Calculated properties

formula & symmetry & case & method & remark & result \\
\hline
(101)-oriented α-cristobalite SiO$_{2}$ with 4.9 single surface silanol groups per square nanometer & - & etch step (*O)3SiBr + HCl(g) → (*O)2SiBrCl + *OH (HCl breaking the Si-O back bond), 1.63 nm² cell & r²SCAN+rVV10 & - & change in outward dipole moment per cell from the initial surface to the adsorbed products 0.02 e Å \\
tetragonal AlRe$_{2}$ & I4/mmm & point defect V$_\text{Re}$ & r²SCAN + transition-state theory with an assumed prefactor & this method missed its lab check on diffusion in compounds; the path's top is no true saddle, so the barrier is a little low & log10 of the defect diffusivity in the basal plane in cm²/s at 300 °C -21.1 \\
aqueous Ga–Sb oxidation reaction between H$_{2}$O$_{2}$ and the Ga(OH)$_{2}$(H$_{2}$O)–SbH$_{2}$ molecular cluster model of GaSb & - & 3 further explicit waters, etchant at 1 mol/L, multistep oxidation & LC-ωPBE-D3(BJ)/SMD//B3LYP-D4 & this method missed its lab check; B3LYP-D4 and ωB97M-V disagree, so the saddle may be misplaced; the metal has fewer neighbors than in many solids, so may react far more easily than its film; the metal may hold too few waters; ωB97M-V's barriers on metals are below measured ones & Δ‡G at 25 °C (greatest increase from the reactants or any preceding local minimum) 131.2 kJ mol⁻¹; log10 of the Eyring rate constant per bond (s⁻¹) at 25 °C and 1 M etchant -10.2 \\
neutral Ar atom interacting with a neutral Lu atom in vacuum & - & lowest electronic state found, head-on collision, by centre-of-mass energy & scalar-relativistic Hartree-Fock & not checked against measurements & minimum approach distance at an energy of 1000 eV 0.589 Å; minimum approach distance at an energy of 3000 eV 0.419 Å \\
amorphous HfO2 with 6.7 OH per nm², after replacing 0.8 OH per nm² by Br & - & reaction OH(surface) + 1/2 Br2(g) → Br(surface) + 1/2 O2(g) + 1/2 H2(g), 1.20 nm² cell & HSE06//r²SCAN+rVV10 & not checked against measurements; one patch of a glass that a learned potential made & average reaction energy from zero to this coverage 1.31 eV \\
first transition state in the aqueous cleavage of the Si-Si bond of SiH-Si across the dimer of a nine-atom cage cut from Si(100) and capped with H (a cluster model of silicon) by OH⁻ & - & 3 further explicit waters, etchant at 1 mol/L, associative path; at this point: Si-O forms & ωB97M-V/SMD//B3LYP-D4 & - & Si–Si(leaving group) Wiberg bond index 0.96; net atomic charge of the silicon centre from intrinsic atomic orbitals 0.21 e; q$_{IAO}$(leaving Si) 0.05 e; Si-O Wiberg bond order (forming bond) 0.15 \\
reaction RuO(cymene)* → Ru(cymene)* + O* on Ru(10-15) & - & cymene: p-cymene & optB88-vdW//rev-vdW-DF2 & this method puts whole depositions too far uphill; a bond is so stretched that an adsorbate may be little more than its pieces & ΔE$_{r}$ (each adsorbed species calculated separately) -0.64 eV \\
neutral He atom interacting with a neutral Se atom in vacuum & - & lowest electronic state found, relative to the separate atoms & scalar-relativistic PBE0 & not checked against measurements & interaction potential at an internuclear distance of 0.7 Å 56.03 eV; interaction potential at an internuclear distance of 0.8 Å 32.93 eV; interaction potential at an internuclear distance of 0.9 Å 19.58 eV; interaction potential at an internuclear distance of 1 Å 11.86 eV; interaction potential at an internuclear distance of 1.1 Å 7.401 eV; interaction potential at an internuclear distance of 1.2 Å 4.823 eV \\
Cl_O in amorphous In-Ga-Zn-O (In:Ga:Zn = 2:1:1) & - & at an O site originally bonded to Zn at 1.99 Å, Zn at 2.02 Å, In at 2.15 Å, In at 2.17 Å, Fermi level at the conduction band minimum, against ½Cl2 and ½O2 & HISS & a learned potential made the glass; not checked against measurements; one site in one model & formation energy in charge state +1 2.30 eV \\
cubic AsGa & F-43m & bismuth on an arsenic site at an antiphase domain boundary lying on (110), after sliding sideways from the ideal structure, charge 0 & HSE06 on r²SCAN geometries (VASP) & not checked against measurements; the reference site may not be converged & E$_{seg}$ at the site nearest the fault plane, negative for binding -0.272 eV \\
bare amorphous InGaZnO4 & - & C atom (bonded to 3 H and Ga, and to Zn of the surface) of intact adsorbed GaMe3, coverage 0.86 per nm² & PBEsol ΔSCF on r²SCAN+rVV10 geometries & not checked against measurements; one small patch, and a learned potential made the glass; at best metastable, as a reacted form is lower & C 1s core-level shift (CLS) referenced to C with 3 H and one Ga as bonded neighbors in the free TMGa molecule -0.08 eV \\
CoSb2 & Pnnm & r2SCAN structure, axes c < a < b & r²SCAN+SOC + Boltzmann transport with a constant mean free path & the same calculation in r2SCAN missed its lab check; so anisotropic that a polycrystal's value can lie far from the mean & single-band carrier concentration at 295 K from the absolute value of the mean R$_{H}$ 0.800 ×10²² cm⁻³; Hall-effect mobility at 295 K per nm of carrier mean free path 2.88 cm²/Vs \\
cubic O$_{3}$Y$_{2}$ & Ia-3 & point defect O$_\text{i}$, charge -1, spin 1/2, about C1 symmetry, nucleus: O with 4 Y at 2.26 to 2.46 Å and 1 O at 2.29 Å, part of the defect and with the most spin & HSE06 & this charge is never the stable one & smallest-magnitude principal value of the ¹⁷O hyperfine tensor 57.1 MHz; ¹⁷O HFC principal value A$_{ii}$ (second largest in magnitude) 58.4 MHz; ¹⁷O HFC principal value A$_{ii}$ (greatest in magnitude) -252 MHz; core spin-polarisation contribution to A$_{iso}$(¹⁷O) 88.2 MHz \\
gas-phase reaction LaCl2(OSiMe3) → LaCl2 + OSiMe3 & - & - & PBE0-D3(BJ) & - & initial-state La-O bond length for the ligand that is lost 2.088 Å; total WMBO to the leaving ligand 1.12; relaxed bond stiffness (inverse compliance) of the bond being cleaved 259 N/m; QTAIM charge of the leaving ligand in the reactant -0.66 e; vertical bond dissociation energy, electronic energy only 558 kJ mol⁻¹ \\
Cs5Hg19 & I4/m & r2SCAN structure & PBEsol + Boltzmann transport with a constant relaxation time & the same calculation in r2SCAN missed its lab check on Hall coefficients for a constant mean free path & normal Hall coefficient at 295 K (low field along a, negative for n-type conduction) -33.6 ×10⁻¹⁰ m³/C; low-field ordinary Hall coefficient R$_{H}$ at 295 K for B ∥ c -17.9 ×10⁻¹⁰ m³/C; ordinary Hall coefficient R$_{0}$ in the weak-field limit at 295 K, averaged over directions (negative for electron-like carriers) -28.4 ×10⁻¹⁰ m³/C \\
orthorhombic Ni$_{2}$Si & Pnma & off-center B on the Ni site, the 4c Ni site whose nearest neighbor is Si at 2.32 Å & LAK + defect scattering theory & not checked against measurements & direction-averaged residual resistivity per atomic percent in the dilute limit 21.9 μΩ cm per at.% \\
one H substituting for O in amorphous In-Ga-Zn oxide (In:Ga:Zn = 2:1:3) & - & charge -1, with H bonded to Zn at 1.74 Å, Zn at 1.79 Å, Zn at 2.09 Å, Zn at 2.17 Å, and 2.51 Å from the nearest O & r2SCAN & a learned potential made the glass; this method's wavenumbers just missed their lab check & highest H vibrational frequency in the harmonic approximation 1286 cm^-1; Bader atomic charge of H -0.48 e \\
exchange equilibrium [Hf(OH)$_{6}$]^2- + H$_{3}$PO$_{4}$ <=> [Hf(HPO$_{4}$)(OH)$_{4}$(H$_{2}$O)]^2- + H$_{2}$O in aqueous medium & - & ligand, in any protonation state: phosphate & ωB97M-V/SMD//B3LYP-D4 with 12 explicit outer waters plus a DLPNO-CCSD(T) correction found without them & not checked against measurements, and ωB97M-V/SMD's mean absolute error on binding constants is 1.8 log units; a structure keeps a stray imaginary mode & log K at 25 °C 14.4 \\
monoclinic O$_{2}$Zr & - & point defect W$_\text{Zr}$, in its lowest form at each charge & DD-r²SCAN & the supercell may bias an open shell's anisotropy; not checked against measurements & lowest principal elastic dipole moment at charge 0 (positive sign: defect expands the lattice) -5.9 eV; second-largest principal component of the elastic dipole tensor for charge state 0 (positive if the defect expands the lattice) -5.3 eV; highest principal component of the elastic dipole tensor, P$_{max}$ (charge state 0, positive for expansion of the host) -2.4 eV \\
tetragonal GeLi & I4$_{1}$/amd & r2SCAN structure & r²SCAN + Boltzmann transport with a constant mean free path & not checked against measurements & Δρ$_{⊥}$/ρ$_{0}$ (orbital, averaged over three axes, Bλ = 100 T·nm) 3.4 %; Δρ$_{⊥}$/ρ$_{0}$ (orbital, averaged over three axes, Bλ = 1000 T·nm) 79 %; ordinary (orbital) longitudinal magnetoresistance averaged over three axes at a field–mean-free-path product of 100 T nm 1.8 %; ordinary (orbital) longitudinal magnetoresistance averaged over three axes at a field–mean-free-path product of 1000 T nm 30 % \\
amorphous In-Ga-Zn oxide (In:Ga:Zn = 1:3:6) & - & O atom (of a hydroxyl; neighbours Zn at 2.00 Å (which has 4 O), Zn at 2.12 Å (5 O), Zn at 2.19 Å (5 O); H at 0.990 Å; 0.99 Å from the defect) at interstitial H (charge +1; as a hydroxyl; nearest metals Zn at 2.4 Å, Zn at 2.5 Å, Zn at 2.6 Å, Zn at 2.8 Å and Zn at 2.9 Å) & r²SCAN with a full core hole & such values missed their lab check; a learned potential made the glass; includes a lasting rearrangement of the glass & O K-edge XAS onset shift vs. the same atom in the defect-free structure 1.19 eV; O K-edge NEXAFS centroid shift referenced to the same atom without the defect 0.57 eV \\
arsenic-doped 2H-WS$_{2}$ (P63/mmc) at a doping level of 5.7×10²⁰ atoms/cm³ (1.56% S-site substitution) & - & bulk layered crystal, periodic array of neutral dopants, at the undoped r2SCAN+rVV10 lattice, no spin-orbit coupling & TASK on r²SCAN+rVV10 geometries & the same calculation in HSE06 missed its lab check & free-hole optical mass m$_{opt}$ 0.765 m0; ħω_p 1.02 eV \\
third transition state in the aqueous cleavage of the Si-H bond of SiF3-H by F⁻ & - & 3 further explicit waters, etchant at 1 mol/L, associative path; at this point: Si-H breaks and 3 H transfers & B3LYP-D4/C-PCM & - & d(Si–H) for the bond to the leaving group 1.643 Å; absolute value of the imaginary frequency 809 cm^-1 \\
reaction of SiF(SiH$_{3}$)$_{3}$ with H$_{2}$O$_{2}$ in water to give SiF(SiH$_{3}$)$_{2}$(OSiH$_{3}$) and H$_{2}$O & - & undissociated molecules at 1 mol/L in pure water, no explicit solvent & ωB97M-V/C-PCM//B3LYP-D4 & checked against only a few measurements & free-energy change ΔG from reactants to products at 25 °C -520.0 kJ mol⁻¹ \\